Calculated properties

HfPt2S2Se4 (C2/m); rVV10 (remark: doubtful); me* 0.64 mₑ
CsHI2 (C2/c, monoclinic); r²SCAN+rVV10; me* 0.41 mₑ
rubidium tin lead arsenide Rb4SnPbAs4 (I222, orthorhombic); optB88-vdW; me* 0.16 mₑ
AgMgNaSiTe4 (I-4, tetragonal); HISS; me* 0.69 mₑ
scandium silver oxide ScAgO2 (P63/mmc, hexagonal), -0.5% biaxial strain in the (0001) plane; GGA-PBEsol; me* 0.58 mₑ
lutetium yttrium oxide LuYO3 (P2/m, monoclinic); r²SCAN+D3(BJ); me* 0.54 mₑ
ordered ZnIn0.5Ga1.5O4 (R-3m, rhombohedral); GGA-PBEsol; me* 0.22 mₑ
AgO3P (C2/m, monoclinic); GGA-PBEsol; me* 0.42 mₑ
Cd4Mg2Se3STe2 (C2); PBEsol+D3(BJ); me* 0.10 mₑ
tin silicide SnSi5 (I-4m2, tetragonal); rMGGAC; me* 0.28 mₑ
lutetium silver fluoride LuAgF4 (P4/mmm, tetragonal); TASK; me* 0.64 mₑ
Mg2ZrTiN4 (P2/m); GGA-PBEsol (remark: doubtful); me* 0.39 mₑ
AgCaO4Sb (I-4, tetragonal); TM; me* 0.46 mₑ
Mg4STe3 (R3m); GGA-PBEsol; me* 0.22 mₑ
BaYNO (P4/mmm); r2SCAN meta-GGA; me* 0.30 mₑ
BBa2GaK2O6 (Cm, monoclinic); GGA-PBEsol; me* 0.57 mₑ
MgZn4STe4 (I-4); HLE16; me* 0.20 mₑ
zirconium platinum germanide ZrPtGe (F-43m, cubic); GGA-PBEsol; me* 1.11 mₑ
F6NO2Ru (Cmmm, orthorhombic); r²SCAN+D3(BJ) (remark: doubtful); me* 6.70 mₑ
ordered Mg0.4Zn0.6S0.8Se0.2 (R3m, rhombohedral); DFT-LDA; me* 0.16 mₑ
LaAuS2 (Pmma); HISS; me* 0.43 mₑ
Al2GeTe (I-42d, tetragonal); r2SCAN meta-GGA (remark: doubtful); me* 0.33 mₑ
Hf2TiRu3Fe3Si3 (Imm2); GGA-PBEsol (remark: doubtful: the gap is so narrow that the bands may be inverted); me* 0.98 mₑ
ordered BeZn1.5Cd0.5Se2Te (P1, triclinic); GGA-PBEsol; me* 0.13 mₑ
ordered IrBiSe0.75S0.25 (R3, rhombohedral); GGA-PBEsol; me* 0.31 mₑ
GeK2Na2O4 (C2/m, monoclinic); GGA-PBEsol; me* 0.31 mₑ
chalcopyrite MgSb2Sn; GGA-PBEsol; me* 0.04 mₑ
InCdBiCl6 (P312); EV93; me* 1.20 mₑ
AgBrCl3RbTl2 (Pm, monoclinic); GGA-PBEsol; me* 0.37 mₑ
MgZnCd2Te4 (Cm); mTASK; me* 0.17 mₑ
scandium indium yttrium nitride Sc3In2YN6 (Amm2, orthorhombic); r2SCAN meta-GGA (remark: doubtful); me* 0.34 mₑ
Ba2HFCl2 (P-4m2); GGA-PBEsol; me* 0.56 mₑ